Bi3In2GaSe6Te3, 2D sheet
functional: HSE06 hybrid DFT
theoretical smallest direct gap: 1.507 eV

BaSnP2O8 [P-3m1]
functional: DFT (PBEsol)
theoretical smallest direct gap: 3.662 eV
experiment: BaSnP2O8 (C2/m): optical gap = 3.65 eV (UV absorption edge, UV-Vis absorption)

cubic double perovskite Sr2ZnMoO6, under 7.5 GPa pressure
functional: HSE06@PBE
theoretical smallest direct gap: 4.185 eV

ScB2N3 [No. 193], at the lattice parameters of AlB2N3
functional: HSE06 hybrid DFT
theoretical smallest direct gap: 2.120 eV

W2MoS6 [No. 156]
functional: DFT-LDA
theoretical smallest direct gap: 1.503 eV

Ca2BiBr [No. 187]
functional: HSEsol
theoretical smallest direct gap: 0.345 eV

Pb3Zr2TiO9 [No. 8], +2.25% uniaxial strain parallel to [001]
functional: HSEsol
theoretical smallest direct gap: 4.167 eV

ScInN2 [No. 166], under biaxial strain of +0.75% in the (0001) plane
functional: WC
theoretical smallest direct gap: 2.441 eV